Calculated properties

| Formula | Symmetry | Case | Functional | Remark | Result |
|---|---|---|---|---|---|
| [MoO2(HPO4)(H2PO4)(OH)(H2O)]²⁻(aq) | - | distorted octahedral, singlet, ligand bound by 2 phosphoryl O, protonated at phosphoryl O ×3; ligand, in any protonation state: phosphate | ωB97M-V/SMD//B3LYP-D4 with no outer waters | - | partial charge on the most positive H atom from intrinsic atomic orbital analysis 0.436 e |
| unpassivated Ru(0001) surface | - | reaction Hf(NMe2)4 → Hf(NMe2)3* + NMe2* (dissociative adsorption), in-plane supercell area 1.01 nm² | transition-state theory on rev-vdW-DF2//r²SCAN+rVV10 | r2SCAN+rVV10 missed its lab check on barriers; crowded by its periodic images | log10 of the rate coefficient in s⁻¹ for crossing the barrier out of the adsorbed state at 100 °C 4.4; log10 of the rate coefficient in s⁻¹ for crossing the barrier out of the adsorbed state at 200 °C 6.2; log10 of the rate coefficient in s⁻¹ for crossing the barrier out of the adsorbed state at 300 °C 7.4; log10 of the rate coefficient in s⁻¹ for crossing the barrier out of the adsorbed state at 400 °C 8.2 |
| F-for-O substitution in amorphous In-Ga oxide with 1 In to every 1 Ga | - | O site originally coordinated by two Ga (1.84, 1.86 Å) and one In (2.08 Å), Fermi level at the CBM, referenced to ½F2 and ½O2 | HSE06 (relaxed in HSE06) | a learned potential made the glass; not checked against measurements; one site in one model | formation energy in charge state +1 -0.78 eV |
| CuAu-I ordered InGaAs2 | - | In vacancy defect (VIn), ordered alloy, lowest-energy configuration for each charge state | HSE | it may have changed its form; not checked against measurements | change in defect formation energy at +2% biaxial strain in the (001) plane for charge state -1, with the Fermi level at the VBM 343 meV |
| a-C:H with 36 at.% H (modeled as C96H54) | - | one Ne atom | r²SCAN on r²SCAN+rVV10 geometries | not checked against measurements; the glass is a bond-switching model | median over 5 cells of the minimum solution energy (relative to the free gas, negative if bound) -0.05 eV |
| Cl at an interstitial site in amorphous In-Zn oxide (In:Zn = 1:3 at. ratio) | - | site-averaged, E_F at the CBM, relative to ½Cl2 | HSE | a learned potential made the glass; not checked against measurements | formation energy in charge state -1 -0.19 eV |
| α-Ga2O3 | R-3c | interstitial Cr | HSE | a lower state may be missing; less sure for a partly filled d or f shell; the host's gap may be too narrow; this method missed its lab check | (+4/+3) defect level above the top of the valence band 0.50 eV; (+4/+3) defect level below the bottom of the conduction band 4.14 eV; (+3/+2) defect level above the top of the valence band 3.83 eV; (+3/+2) defect level below the bottom of the conduction band 0.80 eV |
| Sr-substituted polar orthorhombic ZrO2 with Sr on 6.25% of cation sites and 3.12% of the O sites vacant to compensate it | - | biaxially strained (0%) (001) film, one Zr30Sr2O62 special quasi-random supercell, monodomain state, direction 1 the long axis and direction 3 the polar axis, with P measured from fluorite | GGA-PBEsol | not checked against measurements | elastic stiffness constant C11 327 GPa; elastic stiffness constant C22 327 GPa; elastic stiffness constant C33 332 GPa; elastic stiffness constant C23 112 GPa; elastic stiffness constant C13 108 GPa; elastic stiffness constant C12 132 GPa |
| gaseous ZnMeF | - | name: fluoro(methyl)zinc | ωB97X-D3(BJ) | - | zinc–carbon distance 1.916 Å; zinc–fluorine distance 1.759 Å; C–Zn–F interatomic angle 180 degrees |
| molybdenum monocarbide | P-6m2 | Al diffusing by the vacancy mechanism, on the C sublattice, in a pair with one C vacancy | r²SCAN | not checked against measurements | E_b(solute–vacancy), with E_b > 0 for attraction 0.31 eV |
| C2H2 on Al-terminated θ-CuAl2(001) with 13.7 preadsorbed O atoms per nm² | - | slab cell with a surface area of 1.46 nm² | rev-vdW-DF2 | this method missed its lab check on clean surfaces; the surface itself rearranges; the layer rearranges into a lower form than its reference; an adsorbed state may be short-lived; the layer has a lower arrangement that the search missed; may include a further rebuilding of the surface | adsorption energy (negative values indicate binding) -1.43 eV; weakening of adsorption relative to the clean surface (positive if weaker) 0.79 eV |
| O vacancy plus 2 extra F atoms near the interface between (001)-oriented bixbyite In2O3 and an amorphous Al2O3 overlayer | - | 1.9 angstroms inside the Al2O3 (amorphous) from interface 1 | r²SCAN | one site in one model; includes a wider rearrangement of the stack; a lower structure may be missing; not checked against measurements | binding energy (positive if bound) relative to 2 free F atoms (Fermi level at the VBM of bixbyite In2O3) 5.19 eV; binding energy (positive if bound) relative to 2 free F atoms (Fermi level at mid-gap of bixbyite In2O3) 6.85 eV; binding energy (positive if bound) relative to 2 free F atoms (Fermi level at the CBM of bixbyite In2O3) 8.52 eV |